Simulation summary

formula & symmetry & method & result \\
\hline
TlEuMo2O8 & Pbcn & DFT-r2SCAN & mean Bader basin volume (Tl) 30.6 Å³; mean Bader basin volume (Eu) 14.6 Å³; mean Bader basin volume (Mo) 10.0 Å³; mean Bader basin volume (O) 15.6 Å³ \\
Ag3SnF7 & Cm & DFT-r2SCAN & distance to the next valence band 0.00 eV \\
Sc2CrGa3 & P6_3/mmc & r2SCAN + SOC & magnetic anisotropy constant 0.16 MJ/m³; magnetic anisotropy energy 0.11 meV per magnetic atom; magnetic anisotropy field 1.2 T; magnetic hardness parameter 1.28; bound on the energy product 25 kJ/m³; spin magnetisation 0.35 T \\
Sc6TaO12 & R-3 & DFT-r2SCAN & volume 11 Å³ per atom \\
SrTaO2N & C222_1 & DFT-r2SCAN & density 8.00 g/cm³ \\
Hf2TiNi3PdAs4 & Pm & DFT-r2SCAN & states at Fermi level with spin-orbit coupling 0.12 per eV per atom \\
Bi2(SO4)3 & C2/c & r2SCAN shifted to the HSE06 gap + SOC & onset of direct absorption at 1 per μm 4.74 eV; theoretical onset above band gap 0.11 eV; onset of direct absorption at 10 per μm 4.91 eV; direct absorption at 589 nm 0.00 per μm; efficiency of an ideal solar cell 0.5 μm thick by direct absorption 0.0 % \\
AcPuPO2 & Cmcm & DFT-r2SCAN & formation energy -2.8 eV per atom \\
Li2(OH)At & Pnma & r2SCAN shifted to the HSE06 gap & onset of direct absorption at 1 per μm 4.39 eV; theoretical onset above band gap 0.06 eV; onset of direct absorption at 10 per μm 5.06 eV; direct absorption at 589 nm 0.00 per μm; efficiency of an ideal solar cell 0.5 μm thick by direct absorption 0.0 % \\
Pd8PtAu3 & P-1 & DFT-r2SCAN & net magnetic moment 0.2 μB per atom \\
ZnMn2F6 & Pnnm & r2SCAN+U & mean Bader basin volume (Zn) 8.6 Å³; mean Bader basin volume (Mn) 10.3 Å³; mean Bader basin volume (F) 15.1 Å³ \\
Sr2CuAuP2 & P-6m2 & DFT-r2SCAN & reflectance (450 nm) 45 %; reflectance (550 nm) 45 %; reflectance (633 nm) 42 %; reflectance (650 nm) 40 % \\